{"compound": "wurtzite AlN with Zn on 16.7% of the cation sites and Ti on 16.7% of the cation sites", "system": "(0001) film at 0% biaxial strain, one quasi-random Al32Zn8Ti8N48 cell, single domain", "method": "DFT-LDA", "remark": "not checked against measurements", "elastic constant C11 [GPa]": 336, "elastic constant C12 [GPa]": 149, "elastic constant C13 [GPa]": 130, "elastic constant C33 [GPa]": 286, "elastic constant C44 [GPa]": 92}